DFT results

r2SCAN+U run on La16 Ni8 O33 [I-4] finished: atomic volume = 13.4 A^3/atom
DFT (r2SCAN) run on S8 Y1 Zr4 [R-3m] finished: CIELAB lightness = 57, a* (CIELAB colour) = -6, CIE b* = -17, chroma in the CIE L*a*b* colour space = 18
r2SCAN+rVV10 run on Cs2 Cu1 Mn1 S4 [Fddd] finished: depth of the opposite-spin VBM below the overall VBM = 0.18 eV, E_CBM(opposite spin) − E_CBM = 0.95 eV
hybrid DFT (HSE06) run on Na1 P1 Se4 Tl2 [I-42m] finished: theoretical minimum direct energy gap = 1.51 eV, theoretical SOC-corrected band gap = 1.26 eV, theoretical lowest direct bandgap including spin-orbit interaction = 1.27 eV
DFT (r2SCAN) run on Au2 O4 Sc1 [C2/c] finished: electron m* at 12° relative to the a–b plane normal = 2.5 mₑ, effective electron mass in the b direction = 3.7 mₑ, effective electron mass at 12° to the a direction = 3.8 mₑ
r2SCAN+U run on Cr1 Cs2 O12 Pu3 [C2/m] finished: minimum Pu–O interatomic distance = 1.89 Å, minimum Cr–O interatomic distance = 1.94 Å, minimum Cs–O interatomic distance = 3.27 Å
DFT (r2SCAN) run on Bi3 In1 O16 Ta4 [P1] finished: elastic modulus c45 = 2.2 GPa, elastic modulus c46 = -1.8 GPa, elastic modulus c56 = -1.3 GPa
DFT (r2SCAN) run on ScZrSi2 [Amm2] finished: C_abs/V of a small sphere in water (400–700 nm) = 13 μm²/μm³, C_abs/V of a small sphere in water (700–1350 nm) = 6.1 μm²/μm³